First-principles data

bare W(110) versus amorphous SiO2 with 4.1 OH per nm², initial uptake of trichloro(cyclopentadienyl)hafnium after the inhibitor acetylacetone (enol) (100 Pa; a layer with a one-molecule gap in each cell wherever it stays), precursor at 10 Pa; transition-state theory on optB88-vdW//r2SCAN+rVV10 (no better than guessing on published processes) (remark: r2SCAN+rVV10 missed its lab check on sticking probabilities; first steps on ideal surfaces, not a film's selectivity; one patch of a glass that a learned potential made; the limits are for a further step that takes 1 s or no time; the slab has a lower form; this approach missed its lab check on selectivity; uptake on SiO2 may be too low; uptake on W(110) may be too high); lower limit of log10 r_uptake(W(110)) − log10 r_uptake(SiO2) at 350 °C: -1.7; orders of magnitude by which uptake on W(110) is faster than on SiO2 at 350 °C, upper limit: 1.8